Computed values

Calculations on H_i in a-In-Ga-Zn-O (In:Ga:Zn = 2:3:1) with HSE06 (remark: a learned potential made the glass; probably too shallow; leaves out levels buried in the valence band) yield a std. dev. over sites of the occupied H KS level, charge -1 of 0.22 eV. With HISS, we obtain for interstitial H in amorphous In-Zn oxide (In:Zn = 1:2) (remark: a learned potential made the glass; leaves out levels buried in the valence band; some of its traps are shallow in r2SCAN, and may ionise in a larger cell) a std. dev. over sites of the occupied H KS level, charge -1 of 0.30 eV. Calculations on interstitial H in amorphous In-Ga-Zn oxide (In:Ga:Zn = 2:1:1) with HSE06 (remark: a learned potential made the glass; probably too shallow; leaves out levels buried in the valence band) yield a std. dev. over sites of the occupied H KS level, charge -1 of 0.23 eV. With HISS, we obtain for interstitial H in amorphous In-Zn oxide (In:Zn = 5:1) (remark: a learned potential made the glass; leaves out levels buried in the valence band) a std. dev. over sites of the occupied H KS level, charge -1 of 0.18 eV.